Computed values

With hybrid DFT (HSE06), we obtain for a complex of a C interstitial defect and an O interstitial defect in c-Si (M_tot = 1 μ_B at q = +1, M_tot = 0 μ_B at q = 0) (remark: such values missed their lab check) a PL band width W(0 K) for electron capture by the +1 state of 0.14 eV and an emission linewidth at 0 K for hole capture by the 0 charge state of 0.14 eV.

Calculations on the gas-phase dissociative ionization e⁻ + AlH2(OSiMe3) → AlH(OSiMe3) + H⁺ + 2 e⁻ with ωB97M-V//ωB97X-D3(BJ) (remark: not checked against measurements) yield a thermochemical threshold at 0 K of 17.09 eV.